## Ta4V5B8 [I4/m]
r2SCAN results
ρ: 10.00 g/cm³
signed distance to the hull of all other phases (positive above): 99 meV per atom
energy of cohesion: 6.94 eV atom⁻¹
electronic density of states at the Fermi level N(EF): 0.26 per eV per atom